First-principles data

Ti2WO6 (P-31m), neutral Ti vacancy
functional: r2SCAN with the RPA's correction
RPA-corrected titanium vacancy formation energy: 3.14 eV